With DFT-r2SCAN, we obtain for a free-standing wire, 0.87 nm across and running along [0001], of CW (P-6m2) (16 atoms/cell, cell formula W8C8) (remark: magnetic here, unlike the bulk, perhaps spuriously) a largest local magnetic moment on any atom of 0.24 Bohr magnetons, a lowest signed atom-resolved magnetic moment (positive along the largest moment) of -0.21 Bohr magnetons and a sum of local magnetic moments per 16-atom cell of 0.11 Bohr magnetons. With r²SCAN on rescaled PBEsol geometries, we obtain for a free-standing (10-10) slab, 1.06 nm thick, of Co (P63/mmc) (slab of 10 atomic layers cleaved to leave Co 0.71 Å above the underlying plane on each face) a largest local magnetic moment on any atom of 1.97 Bohr magnetons, a lowest signed atom-resolved magnetic moment (positive along the largest moment) of 1.80 Bohr magnetons and a sum of local magnetic moments per 10-atom cell of 18.48 Bohr magnetons. With PBEsol on rescaled r²SCAN geometries, we obtain for a free-standing 0.44 nm diameter [100] nanowire of Mo (Im-3m) (3 atoms per repeat) (remark: partly reconstructed from the ideal cut) a largest local magnetic moment on any atom of 0.07 Bohr magnetons, a lowest signed atom-resolved magnetic moment (positive along the largest moment) of -0.01 Bohr magnetons and a sum of local magnetic moments per 3-atom cell of 0.13 Bohr magnetons. With RPBE on rescaled r²SCAN geometries, we obtain for a free-standing wire, 1.32 nm across and running along [110], of CoSi2 (Fm-3m) (41 atoms/cell, cell formula Co14Si27) (remark: functionals differ widely on its moments; its moments gain little, and may vanish with more k-points) a largest local magnetic moment on any atom of 0.05 Bohr magnetons, a lowest signed atom-resolved magnetic moment (positive along the largest moment) of 0.00 Bohr magnetons and a sum of local magnetic moments per 41-atom cell of 0.15 Bohr magnetons. Calculations on cleavage on the (10-10) plane of C (P63/mmc) (graphitic structure, a cut that shares one atomic plane's atoms between the two sides) with r²SCAN+rVV10 (remark: r2SCAN probably overstates the clean faces' magnetism; this cut was chosen for its relaxed work, and a flat one may break fewer bonds) yield a maximum local magnetic moment at a rigid opening of 0.6 Å of 0.12 Bohr magnetons, a maximum local magnetic moment at a rigid opening of 0.8 Å of 0.23 Bohr magnetons, a maximum local magnetic moment at a rigid opening of 1.05 Å of 0.49 Bohr magnetons, a maximum local magnetic moment at a rigid opening of 1.4 Å of 0.70 Bohr magnetons, a maximum local magnetic moment at a rigid opening of 1.9 Å of 0.76 Bohr magnetons and a maximum local magnetic moment at a rigid opening of 2.6 Å of 0.78 Bohr magnetons. With RPBE on rescaled r²SCAN geometries, we obtain for a free-standing 0.66 nm thick (111) film of ZrN (Fm-3m) (5 atomic layers, both faces Zr-terminated) a largest local magnetic moment on any atom of 0.43 Bohr magnetons, a lowest signed atom-resolved magnetic moment (positive along the largest moment) of -0.05 Bohr magnetons and a sum of local magnetic moments per 5-atom cell of 0.81 Bohr magnetons. With DFT-r2SCAN, we obtain for a free-standing wire, 1.73 nm across and running along [111], of Ta (Im-3m) (37 atoms per unit cell) (remark: magnetic here, unlike the bulk, perhaps spuriously; functionals differ widely on its moments; its moments gain little, and may vanish with more k-points) a largest local magnetic moment on any atom of 0.19 Bohr magnetons, a lowest signed atom-resolved magnetic moment (positive along the largest moment) of -0.19 Bohr magnetons and a sum of local magnetic moments per 37-atom cell of 0.00 Bohr magnetons. With DFT-r2SCAN, we obtain for cleavage through a sheet of P on Si sites in the (100) plane of Si (Fd-3m) (1.69 P per nm² or 1 per 4 primitive cells of the plane, neutral cell, cut between atomic planes 1.36 Å apart) a maximum local magnetic moment at a rigid opening of 1.4 Å of 0.06 Bohr magnetons, a maximum local magnetic moment at a rigid opening of 2.2 Å of 0.13 Bohr magnetons and a maximum atomic moment m_max in the large-separation limit of rigid cleavage of 0.22 Bohr magnetons. With DFT-r2SCAN, we obtain for a free-standing wire, 0.55 nm across and running along [100], of Mo3Si (Pm-3n) (8 atoms/cell, cell formula Mo6Si2) (remark: magnetic here, unlike the bulk, perhaps spuriously) a largest local magnetic moment on any atom of 0.83 Bohr magnetons, a lowest signed atom-resolved magnetic moment (positive along the largest moment) of -0.21 Bohr magnetons and a sum of local magnetic moments per 8-atom cell of 1.44 Bohr magnetons. With PBEsol on rescaled r²SCAN geometries, we obtain for a free-standing wire, 0.43 nm across and running along [100], of Ru2Si (Pnma) (6 atoms/cell, cell formula Ru4Si2) a largest local magnetic moment on any atom of 0.93 Bohr magnetons, a lowest signed atom-resolved magnetic moment (positive along the largest moment) of -0.02 Bohr magnetons and a sum of local magnetic moments per 6-atom cell of 2.10 Bohr magnetons. With PBEsol on rescaled r²SCAN geometries, we obtain for a free-standing wire, 1.23 nm across and running along [10-10], of NTa (P-6m2) (56 atoms/cell, cell formula Ta28N28) a largest local magnetic moment on any atom of 0.14 Bohr magnetons, a lowest signed atom-resolved magnetic moment (positive along the largest moment) of -0.06 Bohr magnetons and a sum of local magnetic moments per 56-atom cell of 0.46 Bohr magnetons. With DFT-r2SCAN, we obtain for a free-standing wire, 1 nm across and running along [001], of Si2Ti (Fddd) (a < b < c setting, 48 atoms per wire unit cell, composition Ti16Si32) (remark: partly reconstructed from the ideal cut; magnetic here, unlike the bulk, perhaps spuriously; functionals differ widely on its moments) a largest local magnetic moment on any atom of 0.55 Bohr magnetons, a lowest signed atom-resolved magnetic moment (positive along the largest moment) of -0.03 Bohr magnetons and a sum of local magnetic moments per 48-atom cell of 2.15 Bohr magnetons. Calculations on a free-standing (110) slab, 0.4 nm thick, of AlCo (Pm-3m) (2-atomic-layer-thick film) with DFT-PBEsol (remark: functionals differ widely on its moments) yield a largest local magnetic moment on any atom of 0.53 Bohr magnetons, a lowest signed atom-resolved magnetic moment (positive along the largest moment) of -0.01 Bohr magnetons and a sum of local magnetic moments per 4-atom cell of 1.04 Bohr magnetons. With PBEsol on rescaled r²SCAN geometries, we obtain for a free-standing (10-10) slab, 2.35 nm thick, of Ru (P63/mmc) (slab of 20 atomic layers cleaved to leave Ru 0.78 Å above the underlying plane on each face) (remark: functionals differ widely on its moments) a largest local magnetic moment on any atom of 0.16 Bohr magnetons, a lowest signed atom-resolved magnetic moment (positive along the largest moment) of -0.16 Bohr magnetons and a sum of local magnetic moments per 20-atom cell of 0.00 Bohr magnetons. With DFT-r2SCAN, we obtain for a free-standing (112) slab, 1.14 nm thick, of Al3Ti (I4/mmm) (D022 structure, 5 atomic layers) (remark: magnetic here, unlike the bulk, perhaps spuriously; functionals differ widely on its moments) a largest local magnetic moment on any atom of 0.47 Bohr magnetons, a lowest signed atom-resolved magnetic moment (positive along the largest moment) of -0.06 Bohr magnetons and a sum of local magnetic moments per 20-atom cell of 0.82 Bohr magnetons. With DFT-r2SCAN, we obtain for a free-standing (110) slab, 1.9 nm thick, of AlRu (Pm-3m) (9-atomic-layer-thick film) (remark: magnetic here, unlike the bulk, perhaps spuriously; functionals differ widely on its moments) a largest local magnetic moment on any atom of 0.34 Bohr magnetons, a lowest signed atom-resolved magnetic moment (positive along the largest moment) of -0.02 Bohr magnetons and a sum of local magnetic moments per 18-atom cell of 0.74 Bohr magnetons. With DFT-r2SCAN, we obtain for a free-standing wire, 0.43 nm across and running along [111], of Rh (Fm-3m) (7 atoms per unit cell) (remark: magnetic here, unlike the bulk, perhaps spuriously; functionals differ widely on its moments) a largest local magnetic moment on any atom of 1.57 Bohr magnetons, a lowest signed atom-resolved magnetic moment (positive along the largest moment) of 1.04 Bohr magnetons and a sum of local magnetic moments per 7-atom cell of 10.46 Bohr magnetons. With DFT-r2SCAN, we obtain for a free-standing wire, 0.65 nm across and running along [100], of CoSi (P213) (14 atoms/cell, cell formula Co7Si7) (remark: partly reconstructed from the ideal cut; magnetic here, unlike the bulk, perhaps spuriously) a largest local magnetic moment on any atom of 1.58 Bohr magnetons, a lowest signed atom-resolved magnetic moment (positive along the largest moment) of -0.05 Bohr magnetons and a sum of local magnetic moments per 14-atom cell of 6.41 Bohr magnetons. With DFT-r2SCAN, we obtain for brittle cleavage parallel to the (10-11) crystallographic plane of N4Si3 (P63/m) (β-Si3N4-type structure, cut between atomic planes 0.26 Å apart, with N outermost on both sides) a maximum local magnetic moment at a rigid opening of 1.9 Å of 0.52 Bohr magnetons, a maximum local magnetic moment at a rigid opening of 2.6 Å of 0.54 Bohr magnetons, a maximum local magnetic moment at a rigid opening of 3.6 Å of 0.55 Bohr magnetons and a maximum atomic moment m_max in the large-separation limit of rigid cleavage of 0.55 Bohr magnetons. Calculations on a free-standing wire, 0.48 nm across and running along [001], of Mo2N (I41/amd) (12 atoms/cell, cell formula Mo8N4) with DFT-r2SCAN (remark: magnetic here, unlike the bulk, perhaps spuriously) yield a largest local magnetic moment on any atom of 0.13 Bohr magnetons, a lowest signed atom-resolved magnetic moment (positive along the largest moment) of -0.01 Bohr magnetons and a sum of local magnetic moments per 12-atom cell of 0.96 Bohr magnetons. With DFT-r2SCAN, we obtain for a free-standing 1.86 nm thick (111) film of Cu (Fm-3m) (9 atomic layers, with 9 O atoms/nm² adsorbed in an ordered layer on the top face) (remark: magnetic here, unlike the bulk, perhaps spuriously; functionals differ widely on its moments) a largest local magnetic moment on any atom of 0.29 Bohr magnetons, a lowest signed atom-resolved magnetic moment (positive along the largest moment) of 0.00 Bohr magnetons and a sum of local magnetic moments per 19-atom cell of 0.52 Bohr magnetons. Calculations on (110) cleavage through a layer of substitutional Sb on Fe sites in Fe (Im-3m) (Sb areal density 4.55 nm⁻², i.e. 1 per 4 in-plane primitive cells, uncharged cell, interlayer spacing 1.97 Å at the cut) with DFT-PBEsol yield a maximum local magnetic moment at a rigid opening of 2.2 Å of 2.57 Bohr magnetons and a maximum atomic moment m_max in the large-separation limit of rigid cleavage of 2.56 Bohr magnetons. With RPBE on rescaled r²SCAN geometries, we obtain for a free-standing wire, 0.92 nm across and running along [10-10], of MoP (P-6m2) (26 atoms/cell, cell formula Mo13P13) (remark: functionals differ widely on its moments) a largest local magnetic moment on any atom of 0.55 Bohr magnetons, a lowest signed atom-resolved magnetic moment (positive along the largest moment) of -0.55 Bohr magnetons and a sum of local magnetic moments per 26-atom cell of 0.00 Bohr magnetons. With RPBE on rescaled r²SCAN geometries, we obtain for a free-standing wire, 0.85 nm across and running along [100], of AlTi (P4/mmm) (indices of the four-atom cell, 14 atoms per repeat, as Al7Ti7) (remark: another spin state competes) a largest local magnetic moment on any atom of 1.30 Bohr magnetons, a lowest signed atom-resolved magnetic moment (positive along the largest moment) of -0.20 Bohr magnetons and a sum of local magnetic moments per 14-atom cell of 4.79 Bohr magnetons. Calculations on a free-standing wire, 1.21 nm across and running along [110], of AlIr (Pm-3m) (36 atoms/cell, cell formula Al18Ir18) with PBEsol on rescaled r²SCAN geometries (remark: functionals differ widely on its moments) yield a largest local magnetic moment on any atom of 0.00 Bohr magnetons. With RPBE on rescaled r²SCAN geometries, we obtain for a free-standing (111) slab, 0.67 nm thick, of Nb (Im-3m) (7-atomic-layer-thick film) (remark: functionals differ widely on its moments) a largest local magnetic moment on any atom of 0.00 Bohr magnetons. With DFT-r2SCAN, we obtain for brittle cleavage parallel to the (311) crystallographic plane of MgO (Fm-3m) (complementary O- and Mg-terminated surfaces, initial interplanar distance 0.63 Å at the cleavage plane) a maximum local magnetic moment at a rigid opening of 1.9 Å of 0.20 Bohr magnetons, a maximum local magnetic moment at a rigid opening of 2.6 Å of 0.44 Bohr magnetons and a maximum local magnetic moment at a rigid opening of 3.6 Å of 0.56 Bohr magnetons. Calculations on a free-standing (001) slab, 0.59 nm thick, of AsNb (I41md) (4 atomic layers thick, inequivalent surfaces, Nb termination on top) with PBEsol on rescaled r²SCAN geometries yield a largest local magnetic moment on any atom of 0.90 Bohr magnetons, a lowest signed atom-resolved magnetic moment (positive along the largest moment) of -0.02 Bohr magnetons and a sum of local magnetic moments per 4-atom cell of 0.96 Bohr magnetons. With RPBE on rescaled r²SCAN geometries, we obtain for a free-standing wire, 0.79 nm across and running along [2-1-10], of Si2V (P6222) (18 atoms/cell, cell formula V6Si12) (remark: partly reconstructed from the ideal cut; functionals differ widely on its moments) a largest local magnetic moment on any atom of 0.00 Bohr magnetons. Calculations on a free-standing (0001) slab, 0.22 nm thick, of Os (P63/mmc) (1 monolayer) with DFT-r2SCAN (remark: the relaxation wasn't fully converged; magnetic here, unlike the bulk, perhaps spuriously; functionals differ widely on its moments; a lower magnetic state may have been missed) yield a largest local magnetic moment on any atom of 1.54 Bohr magnetons and a sum of local magnetic moments per 1-atom cell of 1.54 Bohr magnetons. With RPBE on rescaled r²SCAN geometries, we obtain for a free-standing (110) slab, 0.23 nm thick, of MoSi2 (I4/mmm) (1 monolayer) a largest local magnetic moment on any atom of 1.79 Bohr magnetons, a lowest signed atom-resolved magnetic moment (positive along the largest moment) of -0.05 Bohr magnetons and a sum of local magnetic moments per 3-atom cell of 1.69 Bohr magnetons. Calculations on brittle cleavage parallel to the (001) crystallographic plane of Al3V (I4/mmm) (D022 structure, cut between atomic planes 2.06 Å apart, with Al outermost on one side and V and Al on the other) with DFT-r2SCAN (remark: r2SCAN probably overstates the clean faces' magnetism) yield a maximum local magnetic moment at a rigid opening of 1.9 Å of 1.32 Bohr magnetons, a maximum local magnetic moment at a rigid opening of 2.6 Å of 1.37 Bohr magnetons, a maximum local magnetic moment at a rigid opening of 3.6 Å of 1.37 Bohr magnetons and a maximum atomic moment m_max in the large-separation limit of rigid cleavage of 1.36 Bohr magnetons.